At the OFR2 level, CoPt5 [P4/mmm] shows an E_f of 0.0 eV/atom. At the MACE-MPA-0 (machine-learned potential) level, KAsSe3 [Immm, #71] (remark: doubtful: it relaxed to a cell whose proportions differ from the given one's by over 8%) shows a V/N of 33 Å3/atom.